{"formula": "amorphous SiO2 with 4.1 OH per nm²", "case": "band of the Si-O stretch of OH bonded to Si (mixed with the motion of the slab's own bonds; Si-O stretch of O bonded to Mo and Si; the lower in wavenumber of 2 such; 5 modes per cell) at the reacting site after the step O-H* + O-MoCl4* → (O)2MoCl3* + HCl (earlier: MoCl5 binds at O-H and loses Cl as HCl), 1.5 nm² cell", "xc": "rev-vdW-DF2", "remark": "one small patch, and a learned potential made the glass; another conformer than in r2SCAN+rVV10; the product may have lower forms", "mean length of the stretching bonds [Å]": 1.629}